First-principles data

tetragonal MoSi2 (No. 139), Va_Mo migration, self-diffusion
functional: PBEsol on r2SCAN geometries
remark: not checked against measurements; a structure wasn't relaxed in its final electronic state; activation energies built on it missed their lab check
migration barrier within the (001) plane: 6.35 eV
upper bound on the migration barrier for three-dimensional diffusion: 9.08 eV

orthorhombic TiAl2 (No. 65), aluminum-on-titanium-site plus titanium monovacancy pair, with the a axis shorter than b
functional: DFT-PBEsol
remark: the same calculation in r2SCAN missed its lab check on diffusion in compounds; may not be converged with the cell's size
migration energy along the b axis: 2.50 eV
activation energy Q for diffusion ∥ b, defect formation energy plus migration barrier, stoichiometric compound at 300 °C: 4.90 eV
b-direction migration barrier E_m (reference: lowest metastable intermediate on the path): 2.40 eV

monoclinic Ga2O3, silver hopping between interstitial positions, path: the lowest for long-range travel along one line, charge +1
functional: DFT-r2SCAN
remark: not checked against measurements
migration energy: 0.10 eV
migration volume ΔV_m = ∂E_m/∂P: -0.3 Å3
strain derivative of the migration barrier for biaxial strain in the (001) plane (tensile positive): -14 meV/%
strain coefficient of the migration energy under uniaxial tension along [100]: -7 meV/%

MgO (Fm-3m), Ga migration by the vacancy mechanism, path: the lowest for long-range travel, on Mg's site, paired with a vacancy of Mg, charge -1
functional: DFT-r2SCAN
remark: not checked against measurements
migration energy: 2.08 eV

tetragonal Al2Cu (No. 140), vacancy-mediated manganese diffusion, on Al's site, paired with a vacancy of Al
functional: DFT-r2SCAN
remark: not checked against measurements; an upper bound; activation energies built on it missed their lab check
migration barrier within the (110) plane: 0.89 eV
upper bound on the migration barrier for three-dimensional diffusion: 1.56 eV
energy of the highest solute–vacancy exchange transition state above the lowest-energy solute–vacancy pair: 0.82 eV

θ-Al2O3, chlorine hopping between interstitial positions, path: the lowest for long-range travel along one line, charge -1
functional: DFT-r2SCAN
remark: not checked against measurements
migration energy: 0.44 eV
migration volume ΔV_m = ∂E_m/∂P: 0.9 Å3
strain derivative of the migration barrier for biaxial strain in the (001) plane (tensile positive): -187 meV/%
strain coefficient of the migration energy under uniaxial tension along [100]: -188 meV/%

Ta2N (P-31m), Ag migration by the interstitial mechanism
functional: RPBE on r2SCAN geometries
remark: not checked against measurements
migration barrier within the (001) plane: 1.21 eV
barrier to long-range 3D migration: 2.74 eV
formation energy of the highest transition state for Ag migration, referenced to bulk Ag: 8.93 eV

TiN, migration of the W_Ti–Va_Ti pair, path: the lowest for long-range travel
functional: DFT-PBEsol
remark: not checked against measurements
migration energy: 4.69 eV

orthorhombic TiSi2 (No. 70), manganese hopping between interstitial positions, axes a < b < c
functional: optB86b-vdW on r2SCAN geometries
remark: not checked against measurements
barrier to long-range 3D migration: 0.82 eV
formation energy of the highest transition state for Mn migration, referenced to bulk Mn: 2.72 eV

hexagonal La2O3 (No. 164), sodium hopping between interstitial positions, path: the lowest for long-range travel within one plane, charge +1
functional: DFT-r2SCAN
remark: not checked against measurements
migration energy: 1.62 eV
migration volume ΔV_m = ∂E_m/∂P: 16.3 Å3
strain derivative of the migration barrier for biaxial strain in the (001) plane (tensile positive): 110 meV/%
(∂E_m/∂ε)_min over orientations, uniaxial stress along [100], tension positive: -9 meV/%
(∂E_m/∂ε)_max over orientations, uniaxial stress along [100], tension positive: 36 meV/%

hexagonal TaN (No. 187), vacancy-mediated nickel diffusion, on Ta's site, paired with a vacancy of Ta
functional: PBEsol on r2SCAN geometries
remark: not checked against measurements; a lower path may be missing; activation energies built on it missed their lab check
migration barrier within the (001) plane: 2.97 eV
upper bound on the migration barrier for three-dimensional diffusion: 3.97 eV
energy of the highest solute–vacancy exchange transition state above the lowest-energy solute–vacancy pair: 1.48 eV

orthorhombic ZrSi2 (No. 63), zirconium-on-silicon-site plus silicon monovacancy pair
functional: DFT-PBEsol
remark: the same calculation in r2SCAN missed its lab check on diffusion in compounds
migration energy along the c axis: 2.08 eV
E_a of diffusion along [001], formation energy included, stoichiometric material at 300 °C: 6.31 eV

diffusion of the Al self-interstitial along the Σ3 (112)[1-10] symmetric tilt grain boundary in CsCl-type RhAl
functional: DFT-r2SCAN
remark: not checked against measurements
migration barrier along [1-10]: 0.46 eV

cubic Rh (No. 225), vacancy-mediated silver diffusion, on Rh's site, paired with a vacancy of Rh
functional: optB86b-vdW on r2SCAN geometries
remark: not checked against measurements
barrier to long-range 3D migration: 1.87 eV
energy of the highest solute–vacancy exchange transition state above the lowest-energy solute–vacancy pair: 1.09 eV
solute–vacancy binding enthalpy at 0 K (positive when the pair is bound): 0.21 eV

hexagonal AlTa2C (No. 194), vacancy-mediated tungsten diffusion, on Al's site, paired with a vacancy of Al
functional: HSE06 on r2SCAN geometries
remark: not checked against measurements; a hybrid on so coarse a k-mesh is unreliable in a metal; activation energies built on it missed their lab check
migration barrier within the (001) plane: 1.57 eV
energy of the highest solute–vacancy exchange transition state above the lowest-energy solute–vacancy pair: 1.57 eV

bromellite (BeO), carbon hopping between interstitial positions, path: the lowest for long-range travel, charge -2
functional: DFT-PBEsol
remark: not checked against measurements
migration energy: 1.51 eV